DFT results

Task: estimate the HSE06 result for an added N atom (bonded to 1 O at 1.52 Å, 1 Zn at 2.01 Å and 2 Hf at 2.12 to 2.14 Å; 0.2 Å into the amorphous HfO2 from the interface) at an O vacancy with added NH (charge +2; 0.4 Å into the amorphous In3GaZn2O8 from the interface) in a stack of amorphous HfO2 on amorphous In3GaZn2O8 (remark: one small model of the interface; includes a wider rearrangement of the stack; the passivant doesn't stay bonded at the defect; a lower structure may be missing).
Answer: ground-state intrinsic atomic orbital charge q_IAO of N -0.71 e

Q: What does HSE06 give for an added N atom (bonded to 1 O at 1.22 Å and 1 Al at 1.91 Å with an angle of 132°; 1.1 Å into the amorphous In3GaZn2O8 from the interface) at an O vacancy with added N (charge +3; spin moment 2 μB; 1.1 Å into the amorphous In3GaZn2O8 from the interface) in a stack of a-Al₂O₃/a-In₃GaZn₂O₈ stack (remark: one small model of the interface; includes a wider rearrangement of the stack; atoms move off their sites)?
A: The ground-state intrinsic atomic orbital charge q_IAO of N is -0.18 e.

Task: estimate the HSE06 result for an N atom (bonded to 1 Al at 1.82 Å and 2 Ga at 1.85 to 1.87 Å; 3.6 Å from the defect's centre; 0.9 Å into the Al0.25Ga0.75N from the interface at the N face (000-1) of Al0.25Ga0.75N) at an N vacancy (charge +1; 2.3 Å into the amorphous Si3N4 from the interface at the N face (000-1) of Al0.25Ga0.75N) in a stack of polar-oriented Al₀.₂₅Ga₀.₇₅N with Si₃N₄ overlayers (remark: one small model of the interface; includes a wider rearrangement of the stack; a bond of the stack has broken; a lower structure may be missing).
Answer: ground-state intrinsic atomic orbital charge q_IAO of N -1.00 e

Task: estimate the HSE06 result for an N atom (bonded to 1 N at 1.51 Å and 2 Si at 1.72 to 1.82 Å; 2.6 Å from the defect's centre; 3.5 Å into the amorphous Si3N4 from the interface) at interstitial O (charge 0; 2.4 Å into the amorphous Si3N4 from the interface) in a stack of Si₃N₄ capped with SiO₂ (remark: one small model of the interface; atoms move off their sites).
Answer: ground-state intrinsic atomic orbital charge q_IAO of N -0.73 e

Q: What does HSE06 give for an N atom (bonded to 3 Ga at 1.92 to 1.93 Å; 2.2 Å from the defect's centre; 6.1 Å into the GaN from the interface at the N face (000-1) of GaN) (the lower in binding energy of 2 such) at a Ga vacancy (charge -1; spin moment 2 μB; 6.1 Å into the GaN from the interface at the Ga face (0001) of GaN) in a stack of Al2O3 on GaN(0001) (remark: one small model of the interface; the glass has partly ordered)?
A: The ground-state intrinsic atomic orbital charge q_IAO of N is -0.58 e.

Task: estimate the HSE06 result for an added N atom (bonded to 2 O at 1.20 to 1.27 Å and 1 Zn at 2.19 Å; 1.5 Å into the amorphous InGaZn4O7 from the interface) at an O vacancy with 2 N in place of 2 O beside it (charge +6; 1.3 Å into the amorphous InGaZn4O7 from the interface) in a stack of amorphous HfO2 on amorphous InGaZn4O7 (remark: one small model of the interface; includes a wider rearrangement of the stack; an unsure alignment; atoms move off their sites; the defect has rebonded away from its first site).
Answer: ground-state intrinsic atomic orbital charge q_IAO of N 0.27 e